Computed values

r²SCAN+rVV10 run on a shorted capacitor of wurtzite Zn0.67Mg0.33O (0001) between C-ended TaC(111) electrodes, 8 cation planes thick, ordered alloy with zigzag chains of the rarer cation, rock-salt TaC strained to fit the film, abrupt single-domain model, planes counted from the interface that the polarization points away from (remark: not checked against measurements) finished: plane-resolved DOS at E = EF in cation plane no. 1 = 0.013 per eV per cation, plane-resolved DOS at E = EF in cation plane no. 2 = 0.0010 per eV per cation, plane-resolved DOS at E = EF in cation plane no. 3 = 0.00013 per eV per cation, plane-resolved DOS at E = EF in cation plane no. 4 = 1.6e-05 per eV per cation, plane-resolved DOS at E = EF in cation plane no. 5 = 6.8e-06 per eV per cation, plane-resolved DOS at E = EF in cation plane no. 6 = 4.3e-05 per eV per cation
r²SCAN+rVV10 run on short-circuited RuAl(110)/Hf0.5Zr0.5O2(001)/RuAl(110) capacitor with a ferroelectric Pca2_1 film, 8 cation planes thick, ordered alloy, CsCl-type RuAl strained to fit the film, abrupt single-domain model, polarization counted from cubic fluorite, with 1/2 O added for each outermost cation at its top interface, polarized away from the top interface, planes counted from the interface that the polarization points away from (remark: not checked against measurements) finished: plane-resolved DOS at E = EF in cation plane no. 1 = 0.029 per eV per cation, plane-resolved DOS at E = EF in cation plane no. 2 = 0.0012 per eV per cation, plane-resolved DOS at E = EF in cation plane no. 3 = 9.8e-05 per eV per cation, plane-resolved DOS at E = EF in cation plane no. 4 = 8.4e-06 per eV per cation, plane-resolved DOS at E = EF in cation plane no. 5 = 3.8e-05 per eV per cation, plane-resolved DOS at E = EF in cation plane no. 6 = 0.00045 per eV per cation
r²SCAN+rVV10 run on shorted capacitor of wurtzite Al0.67Sc0.33N (0001) on Al(111) and under Ru(0001), 8 cation planes thick, ordered alloy with zigzag chains of the rarer cation, fcc Al and hcp Ru strained to fit the film, abrupt single-domain model, polarized away from the top interface, planes counted from the interface that the polarization points away from (remark: not checked against measurements) finished: plane-resolved DOS at E = EF in cation plane no. 1 = 0.030 per eV per cation, plane-resolved DOS at E = EF in cation plane no. 2 = 0.0031 per eV per cation, plane-resolved DOS at E = EF in cation plane no. 3 = 0.00041 per eV per cation, plane-resolved DOS at E = EF in cation plane no. 4 = 6.9e-05 per eV per cation, plane-resolved DOS at E = EF in cation plane no. 5 = 0.00013 per eV per cation, plane-resolved DOS at E = EF in cation plane no. 6 = 0.00055 per eV per cation
r²SCAN+rVV10 run on short-circuited RuO2(100)/Hf0.5Zr0.5O2(001)/RuO2(100) capacitor with a polar Pca2_1 film and O-terminated electrodes, 8 cation planes thick, ordered alloy, rutile RuO2 strained to fit the film, abrupt single-domain model, polarization counted from cubic fluorite, with 1/2 O removed and 1/2 N added for each outermost cation at its top interface, polarized toward the top interface, planes counted from the interface that the polarization points away from (remark: not checked against measurements; an electrode reconstructed; the film became distorted at an interface) finished: plane-resolved DOS at E = EF in cation plane no. 1 = 0.055 per eV per cation, plane-resolved DOS at E = EF in cation plane no. 2 = 0.0029 per eV per cation, plane-resolved DOS at E = EF in cation plane no. 3 = 0.00041 per eV per cation, plane-resolved DOS at E = EF in cation plane no. 4 = 3e-05 per eV per cation, plane-resolved DOS at E = EF in cation plane no. 5 = 1.7e-05 per eV per cation, plane-resolved DOS at E = EF in cation plane no. 6 = 0.00015 per eV per cation
r²SCAN+rVV10 run on parallel-plate capacitor of wurtzite-type Al0.67Sc0.33N(0001) with both Pt(111) plates grounded, 8 cation planes thick, ordered alloy with zigzag chains of the rarer cation, fcc Pt strained to fit the film, single domain, with 1/3 F added for each outermost cation at its top interface, polarized away from the top interface, planes counted from the interface that the polarization points away from (remark: not checked against measurements; an interface reacted) finished: plane-resolved DOS at E = EF in cation plane no. 1 = 0.019 per eV per cation, plane-resolved DOS at E = EF in cation plane no. 2 = 0.0030 per eV per cation, plane-resolved DOS at E = EF in cation plane no. 3 = 0.00026 per eV per cation, plane-resolved DOS at E = EF in cation plane no. 4 = 9.5e-05 per eV per cation, plane-resolved DOS at E = EF in cation plane no. 5 = 0.00034 per eV per cation, plane-resolved DOS at E = EF in cation plane no. 6 = 0.00075 per eV per cation
r²SCAN+rVV10 run on short-circuited TiN(111)/Hf0.5Zr0.5O2(001)/TiN(111) capacitor with a polar Pca2_1 film and Ti-terminated electrodes, 8 cation planes thick, ordered alloy, rock-salt TiN strained to fit the film, abrupt single-domain model, polarization counted from cubic fluorite, with Nb in place of the metal of the electrode's first plane at its top interface, polarized toward the top interface, planes counted from the interface that the polarization points away from (remark: not checked against measurements) finished: plane-resolved DOS at E = EF in cation plane no. 1 = 0.17 per eV per cation, plane-resolved DOS at E = EF in cation plane no. 2 = 0.0075 per eV per cation, plane-resolved DOS at E = EF in cation plane no. 3 = 0.00079 per eV per cation, plane-resolved DOS at E = EF in cation plane no. 4 = 6.7e-05 per eV per cation, plane-resolved DOS at E = EF in cation plane no. 5 = 3.8e-05 per eV per cation, plane-resolved DOS at E = EF in cation plane no. 6 = 0.00049 per eV per cation
r²SCAN+rVV10 run on MFM capacitor at V = 0 (film: Pca21 ZrO2 (111), both electrodes: Ru (0001)), 6 cation planes thick, hcp Ru strained to fit the film, abrupt single-domain model, polarization counted from cubic fluorite, polarized from bottom to top, with one O vacancy just under cation plane 6 from the bottom (by its place in the cubic fluorite), on a site that is fourfold in the bulk, one per 46 Å², neutral cell, planes counted from the interface that the polarization points away from (remark: not checked against measurements) finished: plane-resolved DOS at E = EF in cation plane no. 1 = 0.091 per eV per cation, plane-resolved DOS at E = EF in cation plane no. 2 = 0.0051 per eV per cation, plane-resolved DOS at E = EF in cation plane no. 3 = 0.00034 per eV per cation, plane-resolved DOS at E = EF in cation plane no. 4 = 0.00049 per eV per cation, plane-resolved DOS at E = EF in cation plane no. 5 = 0.0089 per eV per cation, plane-resolved DOS at E = EF in cation plane no. 6 = 0.14 per eV per cation
r²SCAN+rVV10 run on a shorted capacitor of polar (Pca21) Hf0.5Zr0.5O2 (001) between W(110) electrodes, 8 cation planes thick, ordered alloy, bcc W strained to fit the film, single domain, polarization counted from cubic fluorite, with Ge in place of all the outermost cations at its top interface, polarized toward the top interface, planes counted from the interface that the polarization points away from (remark: not checked against measurements; an interface reacted) finished: plane-resolved DOS at E = EF in cation plane no. 1 = 0.099 per eV per cation, plane-resolved DOS at E = EF in cation plane no. 2 = 0.0064 per eV per cation, plane-resolved DOS at E = EF in cation plane no. 3 = 0.00033 per eV per cation, plane-resolved DOS at E = EF in cation plane no. 4 = 3.2e-05 per eV per cation, plane-resolved DOS at E = EF in cation plane no. 5 = 0.00018 per eV per cation, plane-resolved DOS at E = EF in cation plane no. 6 = 0.0014 per eV per cation
r²SCAN+rVV10 run on (0001)-oriented wurtzite ZnO between short-circuited (110)-oriented NiAl electrodes, 8 cation planes thick, CsCl-type NiAl strained to fit the film, abrupt single-domain model, planes counted from the interface that the polarization points away from (remark: not checked against measurements) finished: plane-resolved DOS at E = EF in cation plane no. 1 = 0.027 per eV per cation, plane-resolved DOS at E = EF in cation plane no. 2 = 0.0059 per eV per cation, plane-resolved DOS at E = EF in cation plane no. 3 = 0.0057 per eV per cation, plane-resolved DOS at E = EF in cation plane no. 4 = 0.0050 per eV per cation, plane-resolved DOS at E = EF in cation plane no. 5 = 0.0033 per eV per cation, plane-resolved DOS at E = EF in cation plane no. 6 = 0.0021 per eV per cation
r²SCAN+rVV10 run on a shorted capacitor of polar (Pca21) Hf0.5Zr0.5O2 (001) between O-ended IrO2(100) electrodes, 6 cation planes thick, ordered alloy, rutile IrO2 strained to fit the film, abrupt single-domain model, polarization counted from cubic fluorite, polarity named as it started, planes counted from the interface that the polarization points away from (remark: not checked against measurements; the film distorted out of its phase) finished: plane-resolved DOS at E = EF in cation plane no. 1 = 0.052 per eV per cation, plane-resolved DOS at E = EF in cation plane no. 2 = 0.0030 per eV per cation, plane-resolved DOS at E = EF in cation plane no. 3 = 0.00028 per eV per cation, plane-resolved DOS at E = EF in cation plane no. 4 = 0.00021 per eV per cation, plane-resolved DOS at E = EF in cation plane no. 5 = 0.0029 per eV per cation, plane-resolved DOS at E = EF in cation plane no. 6 = 0.048 per eV per cation